NiTa2Ge2 [C2/m] was studied in r2SCAN, where its atomic volume equals 14.9 Å³/atom.
ordered TiTa1.5Nb1.5 [Immm] was studied in SevenNet-0 (machine-learned potential), where its atomic volume equals 17.9 Å³/atom.